Cu2SiSe2S (Cmc2_1) was studied in DFT-HSE06, where its calculated energy band gap equals 1.89 eV.